First-principles data

DFT (r2SCAN) predicts that Sr8Bi3SbO2 in Amm2 has a mean distance from Sb to its 9 nearest neighbours of 3.486 Å.